Relaxed structures from a DFT study of Al(C2H5)(acac) adsorbed on Al/Cu-terminated η2-CuAl(001) (axes b < c < a)

They can include metastable forms and reference structures, such as a clean host or a free molecule. Learned potentials proposed many of the starting structures, and made any amorphous part.

A slab (Al73C7Cu66H12O2), relaxed in rev-vdW-DF2 with the first 96 atoms held:
160
Lattice="12.7364 0 0 -3.9308 11.6078 0 0 0 30" pbc="T T F"
Al 2.988 1.012 6
Al 9.356 1.012 6
Cu 0.957 2.48 6.026
Cu 7.325 2.48 6.026
Al 1.677 4.881 6
Al 8.045 4.881 6
Cu -0.354 6.35 6.026
Cu 6.015 6.35 6.026
Al 0.367 8.75 6
Al 6.735 8.75 6
Cu -1.664 10.219 6.026
Cu 4.704 10.219 6.026
Al 0.236 0.08 6.053
Al 6.604 0.08 6.053
Al -1.074 3.949 6.053
Al 5.294 3.949 6.053
Al -2.385 7.819 6.053
Al 3.984 7.819 6.053
Cu 3.058 3.192 7.314
Cu 9.426 3.192 7.314
Cu 1.748 7.061 7.314
Cu 8.116 7.061 7.314
Cu 0.438 10.931 7.314
Cu 6.806 10.931 7.314
Cu 5.284 1.789 7.399
Cu 11.652 1.789 7.399
Cu 3.973 5.659 7.399
Cu 10.341 5.659 7.399
Cu 2.663 9.528 7.399
Cu 9.031 9.528 7.399
Al 0.909 2.464 8.638
Al 7.277 2.464 8.638
Al -0.401 6.334 8.638
Al 5.967 6.334 8.638
Al -1.711 10.203 8.638
Al 4.657 10.203 8.638
Al 3.487 1.181 8.86
Al 9.855 1.181 8.86
Al 2.177 5.05 8.86
Al 8.545 5.05 8.86
Al 0.866 8.919 8.86
Al 7.235 8.919 8.86
Al 4.754 3.767 9.083
Al 11.123 3.767 9.083
Al 3.444 7.636 9.083
Al 9.812 7.636 9.083
Al 2.134 11.505 9.083
Al 8.502 11.505 9.083
Cu 1.69 0.572 10.321
Cu 8.059 0.572 10.321
Cu 0.38 4.442 10.321
Cu 6.748 4.442 10.321
Cu -0.93 8.311 10.321
Cu 5.438 8.311 10.321
Cu 2.605 3.039 10.406
Cu 8.974 3.039 10.406
Cu 1.295 6.908 10.406
Cu 7.663 6.908 10.406
Cu -0.015 10.777 10.406
Cu 6.353 10.777 10.406
Al 3.986 1.35 11.72
Al 10.354 1.35 11.72
Al 0.37 2.282 11.668
Al 6.738 2.282 11.668
Cu 4.707 3.75 11.694
Cu 11.075 3.75 11.694
Al 2.676 5.219 11.72
Al 9.044 5.219 11.72
Al -0.941 6.151 11.668
Al 5.427 6.151 11.668
Cu 3.397 7.62 11.694
Cu 9.765 7.62 11.694
Al 1.366 9.088 11.72
Al 7.734 9.088 11.72
Al -2.251 10.02 11.668
Al 4.117 10.02 11.668
Cu 2.086 11.489 11.694
Cu 8.455 11.489 11.694
Cu 1.75 0.593 12.982
Cu 8.119 0.593 12.982
Cu 0.44 4.462 12.982
Cu 6.808 4.462 12.982
Cu -0.87 8.331 12.982
Cu 5.498 8.331 12.982
Cu 2.666 3.059 13.067
Cu 9.034 3.059 13.067
Cu 1.355 6.928 13.067
Cu 7.723 6.928 13.067
Cu 0.045 10.798 13.067
Cu 6.413 10.798 13.067
Al 4.659 3.734 14.305
Al 11.028 3.734 14.305
Al 3.349 7.604 14.305
Al 9.717 7.604 14.305
Al 2.039 11.473 14.305
Al 8.407 11.473 14.305
Al 0.844 2.44 14.542
Al -0.455 6.314 14.542
Al -1.78 10.183 14.548
Al 7.235 2.418 14.564
Al 5.941 6.353 14.592
Al 4.6 10.171 14.554
Al 2.129 5.022 14.729
Al 8.521 5.04 14.714
Al 9.81 1.141 14.756
Al 3.439 1.165 14.78
Al 0.798 8.9 14.778
Al 7.161 8.92 14.788
Cu 6.327 4.285 16.024
Cu 4.126 5.682 16.029
Cu 10.5 5.72 16.037
Cu 11.807 1.831 16.081
Cu 5.428 1.916 16.13
Cu 2.812 9.587 16.071
Cu 9.176 9.556 16.095
Cu 1.225 0.421 16.179
Cu 7.578 0.428 16.195
Cu -0.114 4.27 16.17
Cu 4.961 8.1 16.239
Cu -1.408 8.163 16.179
Al 10.319 3.499 17.147
Al 2.669 7.37 17.11
Al 7.716 11.209 17.135
Al 1.375 11.278 17.145
Cu 1.996 5.017 17.196
Cu 8.404 4.997 17.183
Al 9.002 7.331 17.177
Cu 9.693 1.117 17.255
Cu 3.355 1.183 17.297
Al 1.424 2.652 17.266
Al 0.003 6.482 17.312
Cu 7.046 8.777 17.316
Cu 0.704 8.882 17.296
Al 5.073 10.33 17.319
Al -1.278 10.379 17.317
Al 7.635 2.584 17.47
Al 4.15 3.661 17.544
Al 6.21 6.298 17.57
O 5.939 5.348 19.204
O 7.269 2.878 19.295
C 4.77 4.427 19.411
Al 7.665 4.704 19.441
H 3.455 6.15 19.559
H 6.729 0.361 20.073
C 6.211 2.436 20.104
C 3.723 5.252 20.138
C 5.106 3.199 20.185
H 2.8 4.67 20.29
H 9.919 6.734 20.287
C 6.485 1.153 20.805
H 4.305 2.831 20.833
H 8.39 7.392 20.896
C 8.571 5.211 21.112
H 4.102 5.581 21.122
C 9.163 6.629 21.085
H 9.365 4.471 21.317
H 5.616 0.832 21.393
H 7.358 1.245 21.472
H 7.845 5.117 21.94
H 9.659 6.894 22.033

A slab (Al73C7Cu66H12O2), relaxed in rev-vdW-DF2 with the first 96 atoms held:
160
Lattice="12.7364 0 0 -3.9308 11.6078 0 0 0 30" pbc="T T F"
Al 2.988 1.012 6
Al 9.356 1.012 6
Cu 0.957 2.48 6.026
Cu 7.325 2.48 6.026
Al 1.677 4.881 6
Al 8.045 4.881 6
Cu -0.354 6.35 6.026
Cu 6.015 6.35 6.026
Al 0.367 8.75 6
Al 6.735 8.75 6
Cu -1.664 10.219 6.026
Cu 4.704 10.219 6.026
Al 0.236 0.08 6.053
Al 6.604 0.08 6.053
Al -1.074 3.949 6.053
Al 5.294 3.949 6.053
Al -2.385 7.819 6.053
Al 3.984 7.819 6.053
Cu 3.058 3.192 7.314
Cu 9.426 3.192 7.314
Cu 1.748 7.061 7.314
Cu 8.116 7.061 7.314
Cu 0.438 10.931 7.314
Cu 6.806 10.931 7.314
Cu 5.284 1.789 7.399
Cu 11.652 1.789 7.399
Cu 3.973 5.659 7.399
Cu 10.341 5.659 7.399
Cu 2.663 9.528 7.399
Cu 9.031 9.528 7.399
Al 0.909 2.464 8.638
Al 7.277 2.464 8.638
Al -0.401 6.334 8.638
Al 5.967 6.334 8.638
Al -1.711 10.203 8.638
Al 4.657 10.203 8.638
Al 3.487 1.181 8.86
Al 9.855 1.181 8.86
Al 2.177 5.05 8.86
Al 8.545 5.05 8.86
Al 0.866 8.919 8.86
Al 7.235 8.919 8.86
Al 4.754 3.767 9.083
Al 11.123 3.767 9.083
Al 3.444 7.636 9.083
Al 9.812 7.636 9.083
Al 2.134 11.505 9.083
Al 8.502 11.505 9.083
Cu 1.69 0.572 10.321
Cu 8.059 0.572 10.321
Cu 0.38 4.442 10.321
Cu 6.748 4.442 10.321
Cu -0.93 8.311 10.321
Cu 5.438 8.311 10.321
Cu 2.605 3.039 10.406
Cu 8.974 3.039 10.406
Cu 1.295 6.908 10.406
Cu 7.663 6.908 10.406
Cu -0.015 10.777 10.406
Cu 6.353 10.777 10.406
Al 3.986 1.35 11.72
Al 10.354 1.35 11.72
Al 0.37 2.282 11.668
Al 6.738 2.282 11.668
Cu 4.707 3.75 11.694
Cu 11.075 3.75 11.694
Al 2.676 5.219 11.72
Al 9.044 5.219 11.72
Al -0.941 6.151 11.668
Al 5.427 6.151 11.668
Cu 3.397 7.62 11.694
Cu 9.765 7.62 11.694
Al 1.366 9.088 11.72
Al 7.734 9.088 11.72
Al -2.251 10.02 11.668
Al 4.117 10.02 11.668
Cu 2.086 11.489 11.694
Cu 8.455 11.489 11.694
Cu 1.75 0.593 12.982
Cu 8.119 0.593 12.982
Cu 0.44 4.462 12.982
Cu 6.808 4.462 12.982
Cu -0.87 8.331 12.982
Cu 5.498 8.331 12.982
Cu 2.666 3.059 13.067
Cu 9.034 3.059 13.067
Cu 1.355 6.928 13.067
Cu 7.723 6.928 13.067
Cu 0.045 10.798 13.067
Cu 6.413 10.798 13.067
Al 4.659 3.734 14.305
Al 11.028 3.734 14.305
Al 3.349 7.604 14.305
Al 9.717 7.604 14.305
Al 2.039 11.473 14.305
Al 8.407 11.473 14.305
Al 7.214 2.444 14.547
Al 5.897 6.312 14.546
Al 4.604 10.175 14.539
Al 0.845 2.453 14.554
Al -0.41 6.302 14.592
Al -1.773 10.211 14.562
Al 8.49 5.042 14.731
Al 0.843 8.913 14.716
Al 3.428 1.184 14.752
Al 9.788 1.16 14.778
Al 2.115 5.005 14.791
Al 7.189 8.897 14.78
Cu 10.476 5.733 16.031
Cu -1.358 8.177 16.026
Cu 2.833 9.577 16.042
Cu 5.432 1.837 16.079
Cu 11.806 1.833 16.071
Cu 4.102 5.728 16.093
Cu 9.224 9.514 16.127
Cu 1.22 0.393 16.192
Cu 7.589 0.399 16.178
Cu -0.128 4.32 16.241
Cu 6.248 4.28 16.172
Cu 4.983 8.139 16.18
Al 3.941 3.521 17.129
Al 10.345 3.504 17.108
Al 7.764 11.221 17.146
Cu 8.381 4.968 17.199
Al 2.623 7.385 17.174
Cu 0.727 8.87 17.187
Al 1.336 11.223 17.154
Cu 3.318 1.129 17.25
Cu 9.704 1.108 17.294
Al 1.315 2.614 17.319
Al 7.691 2.594 17.314
Cu 1.937 5.05 17.32
Al 6.49 6.496 17.272
Cu 7.134 8.835 17.297
Al 5.109 10.322 17.309
Al 9.272 7.354 17.549
Al -1.356 10.321 17.461
Al -0.228 6.509 17.578
O -1.02 7.099 19.217
O -1.476 9.868 19.28
C 10.227 7.123 19.418
Al -0.046 8.661 19.445
H 10.225 4.955 19.566
C 9.892 5.832 20.145
C -2.573 9.58 20.103
H -3.42 11.545 20.09
C 9.751 8.303 20.194
H 8.805 5.735 20.293
H 2.503 10.265 20.327
C -3.12 10.767 20.814
H 8.901 8.109 20.855
H 1.092 11.146 20.939
H 10.39 5.8 21.13
C 0.928 8.96 21.125
C 1.736 10.269 21.12
H 1.593 8.102 21.323
H 8.743 10.494 21.42
H -2.357 11.222 21.468
H 0.192 8.967 21.95
H 2.259 10.443 22.074

A slab (Al73C7Cu66H12O2), relaxed in rev-vdW-DF2 with the first 96 atoms held:
160
Lattice="12.7364 0 0 -3.9308 11.6078 0 0 0 30" pbc="T T F"
Al 2.988 1.012 6
Al 9.356 1.012 6
Cu 0.957 2.48 6.026
Cu 7.325 2.48 6.026
Al 1.677 4.881 6
Al 8.045 4.881 6
Cu -0.354 6.35 6.026
Cu 6.015 6.35 6.026
Al 0.367 8.75 6
Al 6.735 8.75 6
Cu -1.664 10.219 6.026
Cu 4.704 10.219 6.026
Al 0.236 0.08 6.053
Al 6.604 0.08 6.053
Al -1.074 3.949 6.053
Al 5.294 3.949 6.053
Al -2.385 7.819 6.053
Al 3.984 7.819 6.053
Cu 3.058 3.192 7.314
Cu 9.426 3.192 7.314
Cu 1.748 7.061 7.314
Cu 8.116 7.061 7.314
Cu 0.438 10.931 7.314
Cu 6.806 10.931 7.314
Cu 5.284 1.789 7.399
Cu 11.652 1.789 7.399
Cu 3.973 5.659 7.399
Cu 10.341 5.659 7.399
Cu 2.663 9.528 7.399
Cu 9.031 9.528 7.399
Al 0.909 2.464 8.638
Al 7.277 2.464 8.638
Al -0.401 6.334 8.638
Al 5.967 6.334 8.638
Al -1.711 10.203 8.638
Al 4.657 10.203 8.638
Al 3.487 1.181 8.86
Al 9.855 1.181 8.86
Al 2.177 5.05 8.86
Al 8.545 5.05 8.86
Al 0.866 8.919 8.86
Al 7.235 8.919 8.86
Al 4.754 3.767 9.083
Al 11.123 3.767 9.083
Al 3.444 7.636 9.083
Al 9.812 7.636 9.083
Al 2.134 11.505 9.083
Al 8.502 11.505 9.083
Cu 1.69 0.572 10.321
Cu 8.059 0.572 10.321
Cu 0.38 4.442 10.321
Cu 6.748 4.442 10.321
Cu -0.93 8.311 10.321
Cu 5.438 8.311 10.321
Cu 2.605 3.039 10.406
Cu 8.974 3.039 10.406
Cu 1.295 6.908 10.406
Cu 7.663 6.908 10.406
Cu -0.015 10.777 10.406
Cu 6.353 10.777 10.406
Al 3.986 1.35 11.72
Al 10.354 1.35 11.72
Al 0.37 2.282 11.668
Al 6.738 2.282 11.668
Cu 4.707 3.75 11.694
Cu 11.075 3.75 11.694
Al 2.676 5.219 11.72
Al 9.044 5.219 11.72
Al -0.941 6.151 11.668
Al 5.427 6.151 11.668
Cu 3.397 7.62 11.694
Cu 9.765 7.62 11.694
Al 1.366 9.088 11.72
Al 7.734 9.088 11.72
Al -2.251 10.02 11.668
Al 4.117 10.02 11.668
Cu 2.086 11.489 11.694
Cu 8.455 11.489 11.694
Cu 1.75 0.593 12.982
Cu 8.119 0.593 12.982
Cu 0.44 4.462 12.982
Cu 6.808 4.462 12.982
Cu -0.87 8.331 12.982
Cu 5.498 8.331 12.982
Cu 2.666 3.059 13.067
Cu 9.034 3.059 13.067
Cu 1.355 6.928 13.067
Cu 7.723 6.928 13.067
Cu 0.045 10.798 13.067
Cu 6.413 10.798 13.067
Al 4.659 3.734 14.305
Al 11.028 3.734 14.305
Al 3.349 7.604 14.305
Al 9.717 7.604 14.305
Al 2.039 11.473 14.305
Al 8.407 11.473 14.305
Al 7.21 2.442 14.537
Al 0.869 2.478 14.559
Al -0.47 6.33 14.556
Al 5.908 6.312 14.553
Al -1.686 10.185 14.626
Al 4.593 10.176 14.553
Al 3.476 1.183 14.706
Al 7.166 8.899 14.721
Al 9.779 1.163 14.831
Al 8.48 5.025 14.773
Al 2.115 5.056 14.755
Al 0.816 8.868 14.797
Cu 1.259 0.449 16.02
Cu 9.173 9.542 15.97
Cu 5.458 1.835 16.083
Cu 11.827 1.805 16.055
Cu 4.115 5.714 16.075
Cu 10.491 5.705 16.07
Cu 2.792 9.614 16.107
Cu 7.634 0.413 16.198
Cu -0.091 4.273 16.167
Cu 6.277 4.263 16.18
Cu 4.923 8.144 16.183
Cu -1.441 8.189 16.245
Al 3.938 3.495 17.122
Al 2.617 7.402 17.136
Al 9.035 7.362 17.127
Cu 3.298 1.139 17.184
Al 10.39 3.503 17.179
Cu 7.056 8.791 17.193
Al 1.273 11.248 17.162
Al 7.748 2.584 17.317
Cu 1.995 5.012 17.256
Cu 8.39 4.972 17.29
Al 6.367 6.441 17.326
Al -0.012 6.484 17.334
Cu 0.604 8.926 17.331
Al 5.152 10.356 17.308
Al 7.872 11.117 17.252
Cu 9.829 1.114 17.434
Al 1.26 2.592 17.445
Al -1.627 10.412 17.651
O 8.546 11.327 18.954
O 0.574 2.237 19.164
Al 11.653 1.353 19.283
C -2.843 10.867 19.376
H 9.162 8.854 19.719
C 1.56 1.689 20.029
C 1.78 0.358 20.089
H 2.69 3.505 20.196
C -3.052 9.652 20.271
H -2.083 9.255 20.613
H 8.908 0.761 20.724
H 2.574 0.04 20.772
C 2.244 2.731 20.845
C 10.889 1.627 21.078
H 10.537 2.671 21.159
H 9.075 9.906 21.157
C 9.753 0.654 21.423
H 6.154 11.213 21.363
H 3.033 2.29 21.468
H 1.518 3.244 21.497
H 11.718 1.525 21.803
H 9.362 0.816 22.441

A slab (Al73C7Cu66H12O2), relaxed in rev-vdW-DF2 with the first 96 atoms held:
160
Lattice="12.7364 0 0 -3.9308 11.6078 0 0 0 30" pbc="T T F"
Al 2.988 1.012 6
Al 9.356 1.012 6
Cu 0.957 2.48 6.026
Cu 7.325 2.48 6.026
Al 1.677 4.881 6
Al 8.045 4.881 6
Cu -0.354 6.35 6.026
Cu 6.015 6.35 6.026
Al 0.367 8.75 6
Al 6.735 8.75 6
Cu -1.664 10.219 6.026
Cu 4.704 10.219 6.026
Al 0.236 0.08 6.053
Al 6.604 0.08 6.053
Al -1.074 3.949 6.053
Al 5.294 3.949 6.053
Al -2.385 7.819 6.053
Al 3.984 7.819 6.053
Cu 3.058 3.192 7.314
Cu 9.426 3.192 7.314
Cu 1.748 7.061 7.314
Cu 8.116 7.061 7.314
Cu 0.438 10.931 7.314
Cu 6.806 10.931 7.314
Cu 5.284 1.789 7.399
Cu 11.652 1.789 7.399
Cu 3.973 5.659 7.399
Cu 10.341 5.659 7.399
Cu 2.663 9.528 7.399
Cu 9.031 9.528 7.399
Al 0.909 2.464 8.638
Al 7.277 2.464 8.638
Al -0.401 6.334 8.638
Al 5.967 6.334 8.638
Al -1.711 10.203 8.638
Al 4.657 10.203 8.638
Al 3.487 1.181 8.86
Al 9.855 1.181 8.86
Al 2.177 5.05 8.86
Al 8.545 5.05 8.86
Al 0.866 8.919 8.86
Al 7.235 8.919 8.86
Al 4.754 3.767 9.083
Al 11.123 3.767 9.083
Al 3.444 7.636 9.083
Al 9.812 7.636 9.083
Al 2.134 11.505 9.083
Al 8.502 11.505 9.083
Cu 1.69 0.572 10.321
Cu 8.059 0.572 10.321
Cu 0.38 4.442 10.321
Cu 6.748 4.442 10.321
Cu -0.93 8.311 10.321
Cu 5.438 8.311 10.321
Cu 2.605 3.039 10.406
Cu 8.974 3.039 10.406
Cu 1.295 6.908 10.406
Cu 7.663 6.908 10.406
Cu -0.015 10.777 10.406
Cu 6.353 10.777 10.406
Al 3.986 1.35 11.72
Al 10.354 1.35 11.72
Al 0.37 2.282 11.668
Al 6.738 2.282 11.668
Cu 4.707 3.75 11.694
Cu 11.075 3.75 11.694
Al 2.676 5.219 11.72
Al 9.044 5.219 11.72
Al -0.941 6.151 11.668
Al 5.427 6.151 11.668
Cu 3.397 7.62 11.694
Cu 9.765 7.62 11.694
Al 1.366 9.088 11.72
Al 7.734 9.088 11.72
Al -2.251 10.02 11.668
Al 4.117 10.02 11.668
Cu 2.086 11.489 11.694
Cu 8.455 11.489 11.694
Cu 1.75 0.593 12.982
Cu 8.119 0.593 12.982
Cu 0.44 4.462 12.982
Cu 6.808 4.462 12.982
Cu -0.87 8.331 12.982
Cu 5.498 8.331 12.982
Cu 2.666 3.059 13.067
Cu 9.034 3.059 13.067
Cu 1.355 6.928 13.067
Cu 7.723 6.928 13.067
Cu 0.045 10.798 13.067
Cu 6.413 10.798 13.067
Al 4.659 3.734 14.305
Al 11.028 3.734 14.305
Al 3.349 7.604 14.305
Al 9.717 7.604 14.305
Al 2.039 11.473 14.305
Al 8.407 11.473 14.305
Al 0.84 2.438 14.546
Al -0.46 6.312 14.548
Al -1.771 10.185 14.55
Al 7.224 2.425 14.556
Al 5.944 6.296 14.561
Al 4.663 10.234 14.623
Al 0.8 8.897 14.722
Al 7.219 8.907 14.704
Al 3.418 1.161 14.774
Al 9.782 1.194 14.797
Al 2.11 5.014 14.827
Al 8.509 5.009 14.755
Cu 5.017 8.145 16.02
Cu 2.785 9.602 15.973
Cu 5.43 1.841 16.065
Cu 11.801 1.824 16.104
Cu 10.512 5.685 16.087
Cu 4.125 5.752 16.067
Cu 9.183 9.582 16.069
Cu 1.203 0.428 16.182
Cu 7.58 0.36 16.244
Cu -0.05 4.299 16.203
Cu 6.278 4.286 16.166
Cu -1.432 8.135 16.172
Al 8.999 7.344 17.116
Al 1.35 11.25 17.128
Al 7.65 11.182 17.143
Al 4.015 3.523 17.171
Al 10.344 3.458 17.155
Cu 7.057 8.829 17.182
Cu 0.649 8.915 17.197
Cu 9.652 1.023 17.332
Cu 3.316 1.146 17.292
Al 1.358 2.648 17.326
Al 7.68 2.579 17.334
Cu 8.389 4.963 17.255
Al 0.09 6.515 17.301
Al 2.711 7.563 17.262
Al -1.331 10.358 17.323
Cu 2.115 5.09 17.427
Al 6.331 6.439 17.444
Al 4.852 10.09 17.645
O 3.388 7.802 18.963
O 5.586 6.313 19.177
Al 3.732 6.005 19.279
C 4.173 8.991 19.377
H 2.366 10.137 19.729
C 6.049 7.368 20.013
H 8.074 6.668 20.103
C 5.404 8.553 20.073
C 3.272 9.828 20.275
H 3.797 10.736 20.609
H 5.853 9.302 20.732
H 2.961 4.163 20.841
C 7.27 6.998 20.783
C 3.215 5.222 21.015
H 2.951 9.259 21.167
H 2.257 5.707 21.281
H 7.633 7.849 21.374
H 7.06 6.155 21.461
H 5.154 4.809 21.945
C 4.218 5.342 22.171
H 4.481 6.39 22.382
H 3.819 4.91 23.104
